Simulation summary

| formula | case | method | remark | result |
|---|---|---|---|---|
| α-cristobalite SiO$_2$(101) surface with 4.9 single silanol groups per nm² | band of the Si-O stretch of O bonded to Hf and Si (mixed with the Hf-O stretch of O bonded to Hf and Si; one mode per cell) at the reacting site before the step O-HfCl2(OH)* + H2O → O-HfCl(OH)2* + HCl (earlier: HfCl4 binds at O-H and loses Cl as HCl, then H2O replaces the grafted group's Cl with OH, releasing HCl), lateral cell size 1.6 nm² | r2SCAN+rVV10 | such values missed their lab check in r2SCAN+rVV10 | ω$_{harm}$ 1016 cm-1; harmonic frequency with H replaced by D 1024 cm-1 |
| adsorbate-free Ag (111) facet | Cl atom (bonded to 3 Ag of the surface) of the adsorbed product of the step TiCl4 → TiCl3* + Cl*, surface coverage 0.87 nm⁻² | r2SCAN ΔSCF on r2SCAN+rVV10 geometries | its lab check passed, but had no case like this; the product may have lower forms | Cl 2p3/2 BE (vs. E$_F$, one-point calibration to experiment) 197.65 eV |
| (2×2)-O/Ru(0001), 0.25 ML in hcp hollow sites | band of the bend of CH bonded to two C and Ru (the 3rd highest in wavenumber of 7 such; 2 modes per cell) at the reacting site after the step RuCp2 → Ru(C5H5)* + C5H5*, lateral cell size 1.0 nm² | DFT-PBEsol | not checked against measurements; the product may have lower forms | out-of-plane IR intensity per cell 0.0 km/mol |
| Si$_2$N$_2$O layer on Si(001) | Si dangling bond (backed by three Si, a centre of the Pb family) with N in place of the Si near the interface, 0.9 Å from interface 1 on the Si side | HISS | one site in one model; not checked against measurements | passivation reaction energy (negative if exothermic) exchanging atoms with N2 molecules and Si (Fermi level at mid-gap of Si) 0.79 eV |